compound, space group, case, method, result
bcc Ta (1 1 0), -, film thickness 13.9 Å, PBEsol, N(E) within ~0.2 eV of EF 1.246 states/eV per atom
LaAgSb2 (1 0 0), "P4/nmm, tetragonal", film thickness 4.4 Å, PBEsol, N(E) within ~0.2 eV of EF 0.414 states/eV per atom
MoCoNiSi3 (11-20), "R3m, rhombohedral", film thickness 5.7 Å, PBEsol, N(E) within ~0.2 eV of EF 0.746 states/eV per atom
In, "P63/mmc, hexagonal", -, r2SCAN+rVV10, N(E) within ~0.2 eV of EF 0.433 states/eV per atom
orthorhombic NiSi, "Pnma, orthorhombic", -, AM05, N(E) within ~0.2 eV of EF 0.287 states/eV per atom
fcc Ca (1 1 0), "Fm-3m, cubic", film thickness 5.8 Å, PBEsol, N(E) within ~0.2 eV of EF 1.605 states/eV per atom
ZrSeTe, P3m1, -, PBE+D3(BJ), N(E) within ~0.2 eV of EF 0.255 states/eV per atom; ⟨vF⟩ 4.216 10⁵ m/s
Ni3N, P6322, -, PBE, N(E) within ~0.2 eV of EF 0.595 states/eV per atom